Computed values

[HSE06 on r²SCAN+rVV10 geometries] antipolar orthorhombic (Pbca) ZrO2 with Al on 6.25% of the cation sites, Sc on 6.25% of the cation sites and compensating vacancies on 3.12% of the O sites, stress-free, one quasi-random Zr28Al2Sc2O62 cell (remark: not checked against measurements; a more distorted form of the stress-free polar phase is lower): highest filled level relative to the polar Pca21 phase's (aligned at the anions) = -0.01 eV, lowest empty level relative to the polar Pca21 phase's (aligned at the anions) = -0.01 eV